First-principles data

spin-polarised G0W0 from r2SCAN gives Mg3NiO4 (space group Pm-3m, No. 221) (start: r²SCAN) a r²SCAN-based G₀W₀ offset of the lowest unoccupied d level above the conduction band edge of 0.00 eV.